copper zinc indium selenide (CuZnInSe3) (Cm) by MS-PBEl (remark: doubtful: it includes the strain energy of another functional's geometry) → formation energy -0.4 eV per atom
Ga3Al3As2Sb4 (P3m1) by SG4 → formation energy -0.1 eV per atom
Hf3B2N (P-3m1) by optPBE-vdW → formation energy -1.0 eV per atom
hafnium titanium zirconium oxide (HfTiZr2O8) (C2) by rev-vdW-DF2 → formation energy -3.3 eV per atom
Cd3Pb2Se4Te (R3m) by HSE06 → formation energy -0.6 eV per atom
CoAgCuAl intermetallic (Pmmm) by SCAN (remark: doubtful: it includes the strain energy of another functional's geometry) → formation energy 0.0 eV per atom
thortveitite (Sc2Si2O7) (C2/m) by r²SCAN → formation energy -3.5 eV per atom
tin telluride (Sn5Te6) (R-3m) by SCAN (remark: doubtful: it includes the strain energy of another functional's geometry) → formation energy -0.2 eV per atom
lead tin zinc sulfide (PbSn2ZnS4) (P2/m) by N12 (remark: doubtful: it includes the strain energy of another functional's geometry) → formation energy -0.3 eV per atom
lanthanum nickel antimonide (LaNiSb2) (P4/nmm) by GGA-PBEsol → formation energy -0.8 eV per atom
Sr8Ir4CoPd3 (R3m) by r²SCAN → formation energy -0.3 eV per atom
CrFeIr2 intermetallic (Pmmm) by TM (remark: doubtful: it includes the strain energy of another functional's geometry) → formation energy -0.1 eV per atom
barium bismuth nitride (BaBiN3) (Pm-3m) by r²SCAN → formation energy 0.8 eV per atom
Ta2Rh3 intermetallic (I4/mmm) by GGA-PBEsol → formation energy -0.5 eV per atom
CuSn4 intermetallic (P3121) by r²SCAN+rVV10 → formation energy 0.1 eV per atom
PtCuAl2 intermetallic (Imm2) by RPA@r²SCAN (remark: doubtful: it includes the strain energy of another functional's geometry) → formation energy -0.5 eV per atom